Computed values

trigonal MnS2O6F2 in #147, 2D form, 3-layer by HISS → directional harmonic mean hole mass ⟨1/m_h*⟩⁻¹ 3.067 m_0, largest single-site spin moment (m_max) 4.498 μ_B
monoclinic CdSbO2Cl (010) surface in #11, 12.0 Å slab by rev-vdW-DF2 (remark: doubtful: it includes the strain energy of another functional's geometry) → γ_surf 0.59 J/m^2
SiGe in P21/m, Bi substituting for Si (next to 1 Ge and 3 Si), 1 in 16 by HSE → theoretical largest energy gap near the Fermi level 0.725 eV, theoretical gap between the highest occupied and lowest unoccupied levels 0.000 eV; vs lab value: Si0.5Ge0.5 (alloy, amorphous): optical gap = 1.45 eV (film, hydrogenated a-Si,Ge:H, about 50 at.% Ge, glow discharge, Tauc plot)
orthorhombic Sc4Sb3Te in #65, Y-for-Sc substitution (next to 5 Sb and 1 Te), substitution level 1/16 by r²SCAN → energy of substitution -0.43 eV
hexagonal ZrAuIn (11-20) surface in #194, 9.6 Å slab by GGA-PBEsol → γ_surf 1.32 J/m^2
tetragonal Mg2NiAg in #123, Zn-for-Ag substitution, substitution level 1/8 by r²SCAN (remark: doubtful: the k-mesh, or the interpolation on it, may be too coarse) → lattice parameter a 3.052 Å, c lattice constant 6.802 Å, mean dopant-site bond length (CN = 14) 2.993 Å
Hf4AuGeN2 in P-6m2, As substituting for Au, 1 in 4 by r²SCAN → density of states within about 0.4 eV of the Fermi energy 0.354 states/eV per atom
monoclinic Ag3Al (001) surface in #15, 11.7 Å slab by MACE-MPA-0 (machine-learned potential) → γ_surf 0.74 J/m^2
rhombohedral Nb2GaC in #160, neutral C vacancy, 28-atom supercell, referenced to the pure elements by r²SCAN → formation energy 2.66 eV
rhombohedral KSnF3 in #148, O-for-F substitution, 16.7% O-doped by r²SCAN → total spin magnetic moment of the cell 1 μ_B, largest single-site spin moment (m_max) 0.176 μ_B
tetragonal Zr2Pd9Ga in #123, Ti-for-Zr substitution, substitution level 1/4 by r²SCAN → lattice parameter a 3.956 Å, c lattice constant 11.78 Å, mean dopant-site bond length (CN = 12) 2.775 Å, per-atom volume change ΔV/V_0 -1.290 %
monoclinic Mg2Ag4SnGeSe8 in #5 by r2SCAN-L → median ħω of optical transitions 4.423 eV